DFT results

Q: What does r²SCAN+rVV10 give for amorphous 61.1SiO2·25.7B2O3·13.2P2O5 (remark: a learned potential made the glass)?
A: The density is 2.13 g/cm³.

Q: What does DFT (r2SCAN) give for Co74Fe11Y10B5 glass (remark: a learned potential made the glass)?
A: The density is 7.81 g/cm³.

Q: What does r²SCAN+rVV10 give for amorphous Ta76Ti24 oxide (remark: a learned potential made the glass)?
A: The density is 6.909 g/cm³, the Young's modulus is 98.746 GPa, the mean coordination of the cations is 5.632, the mean bond length is 1.951 Å and the formation energy is -3.080 eV/atom.

Q: What does r²SCAN+rVV10 give for amorphous Si59Al22B19 oxynitride with 49% N (remark: a learned potential made the glass)?
A: The density is 2.680 g/cm³, the Young's modulus is 149.413 GPa, the mean coordination of the cations is 3.869, the mean bond length is 1.689 Å and the formation energy is -1.939 eV/atom.